Relaxed structures from a DFT study of the reaction RuCl2(CO)3* → RuCl2(CO)2* + CO* on Ru/Si-terminated CsCl-type RuSi(110) precovered with 3.1 N(CH3)2 per nm²

They can include metastable forms and reference structures, such as a clean host or a free molecule. Learned potentials proposed many of the starting structures, and made any amorphous part.

A slab (C6H18N3Ru32Si32), relaxed in rev-vdW-DF2 with the first 32 atoms held:
91
Lattice="10.1525 0 0 -3.3842 9.5719 0 0 0 25" pbc="T T F"
Ru 0.846 1.196 6
Si 3.384 1.196 6
Ru 5.922 1.196 6
Si 8.46 1.196 6
Si 0 3.59 6
Ru 2.538 3.59 6
Si 5.076 3.59 6
Ru 7.614 3.59 6
Ru -0.846 5.982 6
Si 1.692 5.982 6
Ru 4.23 5.982 6
Si 6.768 5.982 6
Si -1.692 8.375 6
Ru 0.846 8.375 6
Si 3.384 8.375 6
Ru 5.922 8.375 6
Si 0 0 8.072
Ru 2.538 0 8.072
Si 5.076 0 8.072
Ru 7.614 0 8.072
Ru -0.846 2.393 8.072
Si 1.692 2.393 8.072
Ru 4.23 2.393 8.072
Si 6.768 2.393 8.072
Si -1.692 4.786 8.072
Ru 0.846 4.786 8.072
Si 3.384 4.786 8.072
Ru 5.922 4.786 8.072
Ru -2.538 7.179 8.072
Si 0 7.179 8.072
Ru 2.538 7.179 8.072
Si 5.076 7.179 8.072
Ru 2.539 3.567 10.045
Ru 7.625 3.615 10.034
Ru 4.247 6.014 10.038
Ru 0.835 1.201 10.085
Ru 5.913 1.153 10.052
Ru -0.819 5.985 10.067
Ru 0.847 8.36 10.109
Ru 5.914 8.416 10.14
Si 3.38 1.197 10.182
Si 8.425 1.224 10.223
Si 0.012 3.598 10.158
Si 5.079 3.574 10.212
Si 1.731 5.975 10.184
Si 6.768 5.97 10.153
Si -1.683 8.382 10.18
Si 3.394 8.4 10.223
Ru 2.509 0.015 12.141
Ru 4.252 2.374 12.14
Ru 9.268 2.474 12.11
Ru 0.903 4.785 12.104
Ru 5.874 4.779 12.119
Ru -2.515 7.121 12.096
Si 5.043 7.119 12.136
Ru 2.559 7.173 12.143
Si 5.122 0.038 12.25
Ru 7.609 0.144 12.23
Si 1.731 2.438 12.223
Si 8.403 4.745 12.217
Si -0.012 7.191 12.227
Si 6.802 9.42 12.428
Si 3.329 4.745 12.853
Si 6.749 2.471 12.954
N 9.213 0.005 14.002
H -0.658 2.147 14.179
H 5.649 7.506 14.471
H 1.091 4.752 14.6
N 3.186 4.988 14.599
N 6.732 2.567 14.733
C 9.556 1.207 14.776
H 5.657 0.764 14.949
H 7.697 4.44 14.877
H 5.245 5.229 14.88
C 5.728 8.475 14.975
H 0.437 1.136 15.166
C 1.928 4.872 15.313
C 7.365 3.61 15.518
C 4.324 5.132 15.477
H 8.855 1.326 15.615
C 6.067 1.577 15.563
H 6.627 8.446 15.621
H 4.834 8.622 15.604
H 1.726 5.776 15.918
H 1.933 3.994 15.99
H 5.235 2.03 16.137
H 8.247 3.234 16.075
H 4.432 4.25 16.137
H 4.22 6.024 16.124
H 6.768 1.132 16.298
H 6.665 4.016 16.271
